{"formula": "ZnHgRb2F6", "sg": "Fm-3m, no. 225", "xc": "PBE0", "formation energy per atom [eV per atom]": -2.38}
{"formula": "Mg3Na2Cl8", "sg": "R-3m, no. 166", "case": "non-spin-polarized", "xc": "r2SCAN+rVV10", "formation energy per atom [eV per atom]": -2.20}
{"formula": "ordered Sr0.5Ca1.5N3", "sg": "Cm, no. 8", "xc": "r2SCAN", "formation energy per atom [eV per atom]": -0.66}
{"formula": "AgOs3O9", "sg": "P6/mmm", "xc": "PBEsol", "formation energy per atom [eV per atom]": -0.92}
{"formula": "PaLi3Se4", "sg": "I4/mmm, no. 139", "xc": "r2SCAN+rVV10", "formation energy per atom [eV per atom]": -1.48}
{"formula": "Mn4NCl5", "sg": "I-4, no. 82", "xc": "r2SCAN+U+rVV10", "formation energy per atom [eV per atom]": -1.18}
{"formula": "ordered Cs0.2Li0.8Cl", "sg": "Pmmn, no. 59", "xc": "PBE", "formation energy per atom [eV per atom]": -1.88}
{"formula": "NiK2As2", "sg": "Cmcm, no. 63", "xc": "r2SCAN+rVV10", "formation energy per atom [eV per atom]": -0.36}
{"formula": "LuB3C3", "sg": "R-3c, no. 167", "xc": "r2SCAN", "formation energy per atom [eV per atom]": -0.32}
{"formula": "Fe2Li3O5", "sg": "Cc, no. 9", "xc": "r2SCAN+U", "formation energy per atom [eV per atom]": -1.87}
{"formula": "K2SnGeF6", "sg": "Pm", "xc": "rev-vdW-DF2", "formation energy per atom [eV per atom]": -2.59}
{"formula": "VKF6", "sg": "R-3m, no. 166", "xc": "PBE", "formation energy per atom [eV per atom]": -2.87}
{"formula": "Pd3Na2Rb4H6", "sg": "I4/mmm, no. 139", "xc": "r2SCAN", "formation energy per atom [eV per atom]": -0.26}
{"formula": "Au3Cs4Br", "sg": "Im-3m, no. 229", "xc": "PBE", "formation energy per atom [eV per atom]": -0.68}
{"formula": "CuNaO", "sg": "P63/mmc, no. 194", "xc": "r2SCAN", "formation energy per atom [eV per atom]": -1.04}
{"formula": "ZrIr", "sg": "Cmcm", "xc": "r2SCAN", "formation energy per atom [eV per atom]": -0.94}